{"compound": "MgSnP2", "space_group": "I-42d", "system": "(001) surface", "method": "r²SCAN", "surface energy γ [J/m2]": 0.86}
{"compound": "NbB12", "space_group": "Fm-3m", "system": "(331) surface", "method": "r²SCAN", "workfunction [eV]": 4.54}
{"compound": "wurtzite BeTe", "system": "temperature: 300", "method": "derived from AMSET without the carriers' screening of phonons (r2SCAN's bands fitted to HSE06's, with spin-orbit coupling), and from the phonons' Boltzmann equation (r2SCAN)", "n-type zT_max at 900 K with κ_lat extrapolated from 300 K": 0.42}
{"compound": "Na3Ca5Bi6", "space_group": "R3", "method": "GGA-PBEsol", "calculated VBM–CBM gap [eV]": 0.00}
{"compound": "Bi2CdSe4", "space_group": "R-3m", "method": "r2SCAN+D4", "bulk modulus B [GPa]": 35}
{"compound": "Fe2PdPt", "space_group": "P4/mmm", "method": "r²SCAN", "bulk modulus B [GPa]": 199}
{"compound": "NiHf3S6", "space_group": "R-3", "method": "Boltzmann transport at a constant relaxation time (r2SCAN's bands fitted to HSE06's, with spin-orbit coupling)", "S (p-type, 10²⁰ cm⁻³, 300 K, constant τ) [μV K⁻¹]": 69, "peak σS² along the most favourable axis relative to σS² along the least favourable axis at equal p-type doping (300 K)": 1.8, "n-type Nv*K* at 300 K and a carrier density of 10²⁰ cm⁻³": 5.9, "Nv*K* for holes (p = 10²⁰ cm⁻³, T = 300 K)": 11.0}
{"compound": "BiB3O6", "space_group": "P21", "method": "r2SCAN with spin-orbit coupling", "spin splitting at the top of the valence band with the r2SCAN meta-GGA [meV]": 30, "r2SCAN spin splitting at the conduction band minimum [meV]": 407, "valence-band-edge valley splitting calculated with r²SCAN [meV]": 0.000}
{"compound": "NaSrHgBi", "space_group": "P4/nmm", "method": "r2SCAN+rVV10", "volume per atom [Å3/atom]": 29.6}
{"compound": "CuBe2BS4", "space_group": "I-4", "method": "r²SCAN", "crystal density [g/cm³]": 3.20, "energy relative to the most stable decomposition products [meV atom⁻¹]": 39, "cohesive energy (E_coh) [eV per atom]": 4.48}
{"compound": "Li2PtC6", "space_group": "R-3m", "method": "HSE", "calculated direct gap Eg^dir [eV]": 5.15, "crystal density [g/cm³]": 3.31}
{"compound": "LaAsS3", "space_group": "P21/m", "method": "r2SCANh", "magnetic moment per atom [μB per atom]": 0.00}
{"compound": "MgBeSn2P4", "space_group": "I-4", "method": "r²SCAN", "bulk modulus B [GPa]": 70}
{"compound": "Pb2CdS3", "space_group": "P-3m1", "method": "HSE06 with spin-orbit coupling", "calculated VBM–CBM gap [eV]": 0.99}
{"compound": "Ca2CrRe2O12", "space_group": "Pba2", "system": "(110) surface plane, no spin", "method": "r²SCAN", "surface energy γ [J/m2]": 0.26}
{"compound": "cubic GeTe", "space_group": "Fm-3m", "experimental value": "GeTe (R3m): optical gap 0.8 eV (crystalline, approximate absorption edge, probably Burstein-shifted above the true gap)", "method": "evGW0", "calculated VBM–CBM gap [eV]": 0.43}
{"compound": "wolframite InTaO4", "space_group": "P2/c", "method": "G₀W₀@r2SCAN, before the exciton", "calculated G0W0 band gap without excitonic effects [eV]": 5.73}
{"compound": "β-ZnP2O6", "experimental value": "ZnP2O6 (amorphous): density 2.88 g/cm³ (melt-quenched glass)", "method": "HSE", "calculated direct gap Eg^dir [eV]": 6.89, "crystal density [g/cm³]": 2.98, "energy relative to the most stable decomposition products [meV atom⁻¹]": -32}
{"compound": "Lu2CO", "space_group": "P4/mmm", "method": "r²SCAN", "r.m.s. velocity on the Fermi surface [10⁵ m/s]": 7.04, "a-axis plasma energy ħω_p [eV]": 2.86, "intraband plasma frequency for b-axis polarisation [eV]": 2.86, "c-axis plasma frequency [eV]": 2.85}
{"compound": "Pr2MgSn4", "space_group": "Pnma", "system": "wavelength: 633, thickness: 10", "method": "GGA-PBEsol", "spectrally averaged (400–700 nm) volume-normalised absorption of a small nanosphere in water [μm² per μm³]": 12.8, "spectrally averaged (700–1350 nm) volume-normalised absorption of a small nanosphere in water [μm² per μm³]": 4.1, "mean interband contribution to Im ε between 800 and 2500 nm": 48.2}
{"compound": "CaY4ReIr2AlH24", "space_group": "P3m1", "method": "r²SCAN", "calculated VBM–CBM gap [eV]": 2.42}
{"compound": "TlBa2Sr2V3O12", "space_group": "I41/acd", "method": "r²SCAN", "magnetic moment per atom [μB per atom]": 0.00}
{"compound": "RbNb3Se3", "space_group": "P21/m", "system": "(10-2) surface", "method": "r²SCAN", "surface energy γ [J/m2]": 0.19}
{"compound": "TaRe2B", "space_group": "Pnma", "method": "r²SCAN", "G [GPa]": 189, "Young modulus [GPa]": 479}